1. Ga5AgS4Se4 (P-42m): BLYP calculated E_gap 0.26 eV
2. Sn2CuPd3 (P4/mmm): HSE12s calculated E_gap 0.00 eV